With HISS, we obtain for a threefold-coordinated Ga with a dangling bond, bonded to two As and one O, near the interface of Al$_{2}$O$_{3}$ on the Ga-terminated GaAs(001) surface (0.5 Å into the GaAs from interface 2, the lower cation-terminated (001) face of GaAs against Al2O3, total charge 0, reaction: Ga-H → bare Ga + H in a nearby bond) (remark: one path at one site in one model; not checked against measurements) a forward reaction barrier of 2.82 eV, an E$_{a}$,rev of 0.27 eV and a reaction energy (negative = exothermic) of 2.55 eV. With hybrid DFT (HSE06), we obtain for hexagonal wurtzite Al$_{0.75}$Sc$_{0.25}$N having Zn on 12.5% of its cation sites and compensating vacancies on 4.17% of its N sites (zero external stress, random alloy modelled by one Al$_{30}$Sc$_{12}$Zn$_{6}$N$_{46}$ SQS) a piezoelectrically stiffened longitudinal sound velocity along the c axis of 8.30 km s⁻¹. With optB88-vdW//rev-vdW-DF2, we obtain for the reaction cyclo[CH(O)CHCHCHCH]* → cyclo[CCH(O)CHCHCH]* + H* on Ru(10-15) (remark: not checked against measurements) a reaction energy at infinite separation of the adsorbed species of -0.02 eV. Calculations on the removal of one surface atom as CuO(g) on Cu(111) slab, initially bare, with O surface coverage of 18.2 atoms per square nanometre (0.66 nm² supercell) with rev-vdW-DF2//r2SCAN+rVV10 (remark: not checked against measurements; a rebuilt layer, which a real surface needn't reach; an upper bound; its electronic state is in doubt; r2SCAN+rVV10's magnetism here may be an artefact) yield an energy of removal at the most favourable site found, using surface ligands where any are needed of 5.29 eV.